Calculated properties

Calculations on the Sn_In defect in SrNi4In2 in I4/mcm (1 in 8) with PET-OMat-S (machine-learned potential) yield a substitution energy of -0.39 eV.